## ZnMg4Ca2, film, in (0001) orientation,, ~15 Å thick, indexed on the ordered crystal's axes
DFT-HSE06 results
computed E_gap: 0.00 eV

## Pd8Pt2Rh(001) surface [C2/m, monoclinic], 5.9 Å thick
DFT-PBEsol results
computed E_gap: 0.00 eV